Simulation summary

According to r²SCAN, the complex of off-centre F_Co with one O interstitial in cobalt metal (Co) (Fm3̄m, no. 225) (108-site supercell, 2.43 Å apart, sharing no host neighbours, F beside 4 Co, O beside 5 Co) has a F magnetic moment of 0.10 μ_B and an O magnetic moment of 0.19 μ_B.